{"compound": "single F-for-O substitution in a low-density model of amorphous InGaZnO₄ at 4.75 g/cm³", "system": "original O-site coordination: Ga, Zn and In at 1.83, 2.00 and 2.06 Å, respectively", "method": "DFT-HSE06", "remark": "a learned potential made the glass; not checked against measurements; one site in one model; includes a lasting rearrangement of the glass", "(+/−) defect level below the bottom of the conduction band [eV]": -0.06}
{"compound": "hydroxylated α-cristobalite SiO₂(101) (single silanols, 4.9 OH/nm²)", "system": "O atom (in C2H8GaHfO3; bonded to H, Hf and Ga) of the adsorbed product of the step Hf-O-H* + GaMe3 → Hf-O-GaMe2* + CH4 (earlier: HfCl4 binds at O-H and loses Cl as HCl, then H2O replaces the grafted group's Cl with OH, releasing HCl (three times)), adsorbate coverage of 0.61 per nm²", "method": "r2SCAN ΔSCF on r2SCAN+rVV10 geometries", "remark": "not checked against measurements; the product may have lower forms", "ΔBE(O 1s) vs. gas-phase H₂O (reference O bonded to 2 H) [eV]": -1.63, "O 1s initial-state shift vs. O bound to 2 H in H₂O(g) [eV]": 0.89, "electronic relaxation part of the oxygen 1s XPS shift, referenced to O attached to 2 H in H₂O vapour [eV]": -2.52}
{"compound": "gas-phase reaction BMe2(OSiMe3) → BMe2 + OSiMe3", "method": "a collision-limit estimate on CCSD(T)//PBE0-D3(BJ)", "remark": "not checked against measurements", "log10 of an upper bound on the high-pressure rate constant in s⁻¹ at 200 °C": -49.7, "log10 of an upper bound on the high-pressure rate constant in s⁻¹ at 300 °C": -37.5, "log10 of an upper bound on the high-pressure rate constant in s⁻¹ at 400 °C": -29.0}
{"compound": "tetragonal (P42/nmc) ZrO2", "system": "clamped to the polar phase's (101) plane at +3% biaxial strain, in its own lowest orientation", "method": "DFT (LDA)", "remark": "not checked against measurements; the tetragonal cell is distorted, and is tetragonal only on average", "smallest of the three pseudocubic lattice parameters [Å]": 5.034, "b_pc (a_pc ≤ b_pc ≤ c_pc) [Å]": 5.147, "length of the longest pseudocubic cell edge [Å]": 5.167}
{"compound": "free pair of neutral fluorine and rhodium atoms", "system": "lowest state found, referenced to the free atoms", "method": "scalar-relativistic LDA", "remark": "not checked against measurements", "interaction energy at a separation of 0.5 Å [eV]": 798.6, "interaction energy at a separation of 0.6 Å [eV]": 427.3, "interaction energy at a separation of 0.7 Å [eV]": 236.0, "interaction energy at a separation of 0.8 Å [eV]": 136.0, "interaction energy at a separation of 0.9 Å [eV]": 80.22, "interaction energy at a separation of 1 Å [eV]": 46.82}
{"compound": "hydroxylated monoclinic HfO2(-111), with 2.3 terminal OH and 2.3 bridging OH per nm²", "system": "C atom (in C2H5Zn; bonded to 3 H and C) of the adsorbed product of the step O-H* + ZnEt2 → O-ZnEt* + C2H6, coverage 0.76 per nm²", "method": "PBEsol ΔSCF on r2SCAN+rVV10 geometries", "remark": "its lab check passed, but had no case like this; the product may have lower forms", "C 1s XPS peak position on a binding-energy scale zeroed at the adsorbate-free surface's vacuum level and calibrated with one measured line [eV]": 289.44}
{"compound": "Rh adatom on Rh(111), 1.5% biaxial compression", "method": "transition-state theory on r2SCAN+rVV10 with PBEsol's prefactor", "remark": "not checked against measurements; the slab's magnetism may be an artefact; only a scale, as the barrier is under 3 kT", "hopping rate per path in the easiest direction at 250 °C [s⁻¹]": 1.6e+11, "hopping rate per path in the easiest direction at 400 °C [s⁻¹]": 2.8e+11}
{"compound": "LaNiO₃(001)/wz-AlN(0001)/LaNiO₃(001) heterostructure in short circuit with LaO electrode termination at both interfaces", "system": "8 cation planes thick, cubic perovskite LaNiO3 strained to fit the film, abrupt single-domain model, at the interface that the polarization points toward", "method": "r2SCAN+rVV10", "remark": "not checked against measurements; an electrode reconstructed", "interfacial Al–O contact density (Al in the film, O in the electrode) [per nm²]": 7.2, "min. contact length (film Al to electrode O) [Å]": 1.72, "mean separation of film Al and electrode O atoms in contact across the interface [Å]": 1.73, "interfacial Al–La contact density (Al in the film, La in the electrode) [per nm²]": 21.6, "min. contact length (film Al to electrode La) [Å]": 3.66, "mean separation of film Al and electrode La atoms in contact across the interface [Å]": 3.77}
{"compound": "an O vacancy near the interface of amorphous SiO2 on amorphous InGaZnO4", "system": "4.2 Å into the amorphous InGaZnO4 from interface 1, at a site bonded to 1 Ga + 2 In", "method": "HISS", "remark": "one site in one model; a metastable level in HSE06; the glass itself may hold the carrier; not converged with the cell's size; the same calculation in HSE06 missed its lab check", "thermodynamic charge-state transition energy (+1/0) measured from the valence band top of amorphous InGaZnO₄ [eV]": 2.68}
{"compound": "gaseous MoMeCl2", "system": "name: dichloro(methyl)molybdenum", "method": "r2SCAN-D4//ωB97X-D3(BJ)", "remark": "not checked against measurements", "ionisation energy (vertical) [eV]": 8.36, "IP_ad [eV]": 8.20, "vertical electron affinity EA_v [eV]": 1.32, "adiabatic EA [eV]": 1.99, "vertical detachment energy (VDE) of the anion [eV]": 2.54}
{"compound": "amorphous MoO₃ slab with a surface OH density of 4.1 per nm², modeling the native oxide on molybdenum", "system": "reaction Ru(tmm)(CO)3 → Ru(tmm)(CO)2* + CO (Ru(tmm)(CO)3 = tricarbonyl(trimethylenemethane)ruthenium) at a full inhibitor layer of acetic acid (bound by AcOH + OH* → C2H3O2* + H2O; 4.1 per nm²), less one molecule per cell,, 1.46 nm² of surface per supercell", "method": "rev-vdW-DF2//r2SCAN+rVV10", "remark": "not checked against measurements; a structure isn't fully relaxed; one patch of a glass that a learned potential made; the reference layer relaxed to a lower form; the separated products may be too high", "overall reaction energy, separated reactants to separated products [eV]": 0.76}
{"compound": "O-deficient site (V_O) with added H close to the a-Al₂O₃/a-InGaZnO₄ interface", "system": "within non-crystalline Al₂O₃, 1.2 Å from interface no. 1", "method": "HISS", "remark": "one site in one model; includes a wider rearrangement of the stack; a lower structure may be missing; the passivant doesn't stay bonded at the defect; not checked against measurements", "binding energy with respect to atomic H (positive = exothermic binding), q = +2 → +2 [eV]": 1.51, "binding energy E_b referenced to an isolated H atom, positive for a bound state, for the Fermi level at the valence band maximum of amorphous InGaZnO₄ [eV]": 6.48, "energy gain on capture of a free H atom (positive if bound), Fermi level at the centre of the a-InGaZnO₄ gap [eV]": 4.70, "binding energy E_b referenced to an isolated H atom, positive for a bound state, for the Fermi level at the conduction band minimum of amorphous InGaZnO₄ [eV]": 2.93}
{"compound": "amorphous phase of In-Ga-Zn-O with 3:1:2 cation stoichiometry", "system": "O atom (bonded to 2 In and 2 Zn; 3.85 Å from the defect) at interstitial H (charge -1; as H on metal; nearest metals In at 1.8 Å, In at 2.0 Å, In at 2.8 Å, In at 3.0 Å and In at 3.4 Å)", "method": "HSE06 on r2SCAN geometries", "remark": "such values missed their lab check; a learned potential made the glass; usually not the lowest form at this charge; includes a lasting rearrangement of the glass", "nuclear quadrupole coupling constant C_Q of ¹⁷O [MHz]": -2.19}
{"compound": "hexagonal Ru", "space_group": "P6₃/mmc", "system": "step edge parallel to [0001] between (10-10) terraces, 1 ML high, unreconstructed", "method": "DFT-PBEsol", "remark": "not checked against measurements; fitted to a few narrow terraces", "step-step interaction coefficient A (energy per unit length A/w², terrace width w) [meV Å]": 254}
{"compound": "bilayer H-MoTe₂ at 0° twist with one layer sliding from the AbA BcB to the AbA CaC configuration", "system": "biaxial strain of -1%, stacking sequence read from the bottom up, capital letters denote anions", "method": "DFT (LDA)", "remark": "not checked against measurements", "unit-cell parameter frozen at the single-layer value for the imposed strain [Å]": 3.430, "change in the electrostatic potential step (top vacuum minus bottom vacuum) [mV]": 125.3, "switchable out-of-plane polarization P_2D (half the absolute change in dipole per area) [pC/m]": 0.555, "barrier to relative in-plane translation of the layers [meV per unit cell]": 24.66, "activation energy per unit area for layer sliding [meV Å⁻²]": 2.421, "maximum interlayer shear stress [MPa]": 627}
{"compound": "gaseous MgMe(OH)⁺", "system": "doublet, cation of: hydroxo(methyl)magnesium", "method": "ωB97X-D3(BJ)", "Mg–C distance [Å]": 2.340, "Mg–O distance [Å]": 1.714, "θ_C-Mg-O [deg]": 177}
{"compound": "cubic Al₂Lu", "space_group": "Fd-3m", "system": "Al antisite on the Lu site (Al_Lu)", "method": "RPBE + defect scattering theory", "remark": "not checked against measurements", "dρ_0/dc (c → 0) [μΩ cm per at.%]": 20.1}
{"compound": "additional N atom in a-TaN", "system": "in one cell, at the most stable site, with nearby atoms Ta 2.07, Ta 2.08, Ta 2.10, Ta 2.16, Ta 2.23 Å away", "method": "DFT-r2SCAN", "remark": "a learned potential made the glass", "partial charge on nitrogen from Bader analysis [e]": -1.64, "estimated partial volume per N atom [Å3]": 3.7, "max. host atom displacement (Ta moves most) [Å]": 0.20}
{"compound": "Al substituting for S in free-standing monolayer 2H-MoS₂", "method": "dielectric-dependent range-separated hybrid r2SCAN", "charge state with the lowest formation energy at midgap E_F [e]": 0.00, "most positive stable charge state [e]": 1, "lowest stable charge state [e]": -1}
{"compound": "orthorhombic Pca2_1 HfO₂:La (6.25% of cation sites) with compensating vacancies on 1.56% and additional uncompensated vacancies on 1.56% of the O sites", "system": "0 GPa, Hf₃₀La₂O₆₂ quasirandom supercell, single configuration", "method": "r2SCAN+rVV10", "ECN(La)": 6.2, "d_mean(La), bond length [Å]": 2.413, "ECN(Hf)": 6.6, "d_mean(Hf), bond length [Å]": 2.130, "ECN(O)": 3.3, "d_mean(O), bond length [Å]": 2.134}
{"compound": "the gas-phase reaction SiCl3(OMe) → SiHCl3 + HCHO", "method": "transition-state theory on r2SCAN-D4//PBE0-D3(BJ)", "remark": "not checked against measurements", "log10 of the first-order rate coefficient at the high-pressure limit, in s⁻¹, at 200 °C": -23.3, "log10 of the first-order rate coefficient at the high-pressure limit, in s⁻¹, at 300 °C": -17.0, "log10 of the first-order rate coefficient at the high-pressure limit, in s⁻¹, at 400 °C": -12.6}
{"compound": "the gas-phase dissociation WSF3 → WF3 + S", "method": "ωB97M-V//ωB97X-D3(BJ)", "remark": "not checked against measurements; a ground state's spin is unsure", "bond dissociation energy (BDE) at 0 K [eV]": 4.83}
{"compound": "O-vacancy defect near the interface of an amorphous Al₂O₃ film on amorphous In₃GaZn₂O₈", "system": "0.6 Å into the amorphous In3GaZn2O8 from interface 2, total charge +2, reaction: H in the O vacancy + H on a nearby anion → the vacancy + H2", "method": "DFT-r2SCAN", "remark": "one path at one site in one model; the end was held apart, and is no minimum; a doubtful saddle; no saddle lies above both ends; the reactants have a lower arrangement; only H's modes are counted; not checked against measurements", "ΔZPE of the forward barrier for H [eV]": -0.097, "zero-point energy correction to the forward activation energy, with deuterium [eV]": -0.069, "zero-point vibrational energy correction to the reverse activation barrier, ordinary hydrogen (¹H) [eV]": 0.000, "ZPVE correction to the reverse reaction barrier with D [eV]": 0.000, "zero-point energy correction to the reaction energy, with hydrogen [eV]": -0.097, "ZPE correction to the reaction energy (D) [eV]": -0.069}
{"compound": "La-doped wurtzite GaN with La on 25% of cation sites", "system": "σ = 0, Ga₃₆La₁₂N₄₈ SQS (one configuration), homogeneous P reversal, wurtzite → h-BN-like → inverted wurtzite", "method": "r2SCAN+rVV10", "transition-state cell volume normalised by the number of cation sites [Å3]": 27.33, "lattice parameter ratio c/a of the transition-state structure": 1.450, "calculated VBM–CBM gap (at the transition state) [eV]": 1.1}
{"compound": "the gas-phase dissociative ionization e⁻ + LuCl2 → LuCl + Cl⁺ + 2 e⁻", "method": "r2SCAN-D4//ωB97X-D3(BJ)", "remark": "not checked against measurements", "minimum energy thermochemically required for the reaction at 0 K [eV]": 17.89}
{"compound": "amorphous phase of In-Ga-Zn-O with 2:1:1 cation stoichiometry", "system": "O atom (bonded to 3 In and 1 Ga; 3.51 Å from the defect) at interstitial H (charge -1; as a hydroxyl; nearest metals Ga at 2.5 Å, Ga at 2.6 Å, In at 2.8 Å, Ga at 3.1 Å and Ga at 3.1 Å)", "method": "DFT-r2SCAN", "remark": "such values missed their lab check; a learned potential made the glass; it may ionize in a larger cell; metals trap two of the electrons, and in HSE06 such forms are almost never as stable as charge +1; includes a lasting rearrangement of the glass", "nuclear quadrupole coupling constant C_Q of ¹⁷O [MHz]": 3.16, "asymmetry parameter of the nuclear quadrupole interaction": 0.85}
{"compound": "β-Si₃N₄", "space_group": "P6₃/m", "system": "Ta interstitial (Taᵢ), charge +3, spin 1, about S6 symmetry, nucleus: Si with 4 N at 1.71 to 1.80 Å, 3.48 Å from the atom with the most spin, mean of 6 alike", "method": "DD-PBE0 on HSE06 geometries", "net spin within the atom's Voronoi cell [electrons]": 0.005}
{"compound": "bixbyite Y₂O₃", "system": "interstitial O (Oᵢ), charge -1, spin 1/2, about C1 symmetry, nucleus: Y with 7 O at 2.26 to 2.38 Å, 2.26 Å from the atom with the most spin, mean of 2 alike", "method": "DD-PBE0 on HSE06 geometries", "remark": "this charge is never the stable one", "net spin within the atom's Voronoi cell [electrons]": -0.007}
{"compound": "single selenium atom on a perfect, unsupported hexagonal SiO₂ double layer", "method": "transition-state theory on r2SCAN+rVV10", "remark": "not checked against measurements; the atom probably desorbs more easily than it passes; rough, by a factor of ten or more; no tunnelling", "log_10[k(25 °C)/s⁻¹] for crossing the sheet-penetration barrier from the site where it lands": -5.7, "log10 of the prefactor for crossing the barrier through the sheet in s⁻¹ (from where it lands, 25 °C)": 11.2, "log_10[k(400 °C)/s⁻¹] for crossing the sheet-penetration barrier from the site where it lands": 3.7, "log10 of the prefactor for crossing the barrier through the sheet in s⁻¹ (from where it lands, 400 °C)": 11.2}
{"compound": "isolated Cd atom on substrate-free 1H-WS₂ single layer with a through-thickness S divacancy, one S atom missing from each face at the same lateral site", "system": "at the energy maximum along the penetration reaction coordinate", "method": "r2SCAN+rVV10", "d_⊥ from the sheet mid-plane [Å]": 0.00, "net atomic charge of Cd from Bader analysis [e]": -0.04, "Hirshfeld atomic spin moment, Cd [μB]": 0.00, "total spin magnetic moment [μB]": 0, "shortest Cd–W interatomic distance [Å]": 2.51, "ΔE_def(sheet) [eV]": 6.08}
{"compound": "substrate-free Hf₀.₅Zr₀.₅O₂ film with a thickness of 5 cation layers, cut parallel to the (111) plane of the polar Pca21 crystal", "system": "alternating hafnium and zirconium planes, polar direction c, 1 by 2 cell of area 91 Å² in which the positive face gains 3 F⁻ and the negative face has 3 O replaced by F", "method": "r2SCAN on r2SCAN+rVV10 geometries", "remark": "not checked against measurements; includes the effect of the field from its faces' net charge", "excess energy normalised to surface area, averaged over both sides, taking the crystal and free HF and H₂O at 0 K as zero [J m⁻²]": 0.651, "energy with respect to the bulk monoclinic (P21/c) phase and isolated HF and H₂O molecules at 0 K [meV per cation]": 239.1, "E(modified film + released H₂O) − E(bare film + consumed HF), per pair of charges added to the faces [eV]": -2.880}
{"compound": "SrF₂(111)", "system": "reaction Sr* + F* + SiH4(g) → SrH* + SiH3F(g) at a top Sr atom (originally bonded to 7 F), periodic surface cell, 1.29 nm² in area", "method": "RPBE//r2SCAN+rVV10", "remark": "not checked against measurements", "ligand uptake energy (negative = exothermic) [eV]": 1.33}